Calculated properties

crystal; space group; case; theory; remark; result
Ca3Mg6BiSb2As3; P31m; -; PET-MAD-S 1.6 (machine-learned potential); without LO-TO splitting; ω_max(Γ) 286 1/cm
SnVF5; Immm; spins alternating (001) planes; LDA+U; doubtful: it includes the strain energy of another functional's geometry; energy relative to the solution obtained from ferromagnetic initial spins 2.29 meV per V atom
Sc4FeAl3; P4/mmm; -; PET-OMat-S (machine-learned potential); -; formation enthalpy -0.4 eV/atom
NbW5Mo; Fmm2; -; r²SCAN; -; volume 16 Å³ per atom